First-principles data

[HSE06 on r²SCAN geometries] amorphous oxide with a metal composition of In:Ga:Zn = 1:1:2, Ga atom (neighbours O at 1.80, 1.81, 1.86 and 1.94 Å; nearest metal Zn at 3.16 Å; 2.41 Å from the defect) at interstitial H (charge +1; as a hydroxyl; nearest metals Ga at 2.4 Å, Zn at 2.5 Å, Zn at 2.6 Å, Zn at 2.8 Å and Ga at 2.9 Å) (remark: such values missed their lab check; a learned potential made the glass): ⁷¹Ga QCC (C_Q) = -23.4 MHz, quadrupole asymmetry parameter η = 0.70
[HSE06 on r²SCAN geometries] amorphous oxide with a metal composition of In:Ga:Zn = 2:1:1, Ga atom (bonded to 4 O; 2.80 Å from the defect) at interstitial H (charge -1; as H on metal; nearest metals In at 1.8 Å, In at 1.9 Å, Ga at 2.8 Å, In at 3.4 Å and Ga at 3.5 Å) (remark: such values missed their lab check; a learned potential made the glass; usually not the lowest form at this charge): ⁷¹Ga QCC (C_Q) = 18.9 MHz
[LAK on r²SCAN geometries] a-Ga-Zn-O (cation ratio Ga:Zn = 5:1), Ga atom (with a share of the trapped electrons; neighbours O at 1.85, 1.88 and 1.91 Å; nearest metal Ga at 2.48 Å; 3.45 Å from the defect) at interstitial H (charge -1; as a hydroxyl; nearest metals Ga at 2.6 Å, Zn at 2.7 Å, Ga at 3.1 Å, Ga at 3.2 Å and Ga at 3.3 Å) (remark: such values missed their lab check; a learned potential made the glass; metals trap two of the electrons, and in HSE06 such forms are almost never as stable as charge +1; includes a lasting rearrangement of the glass): ⁷¹Ga QCC (C_Q) = -19.6 MHz, quadrupole asymmetry parameter η = 0.52
[HSE06 on r²SCAN geometries] amorphous InGaZnO4 (cooled at 270 K/ps), Ga atom (bonded to 4 O; 2.54 Å from the defect) at interstitial H (charge -1; as H on metal; nearest metals Ga at 1.7 Å, In at 2.3 Å, Ga at 2.5 Å, Ga at 2.6 Å and Zn at 3.1 Å) (remark: such values missed their lab check; a learned potential made the glass; usually not the lowest form at this charge): ⁷¹Ga QCC (C_Q) = -12.2 MHz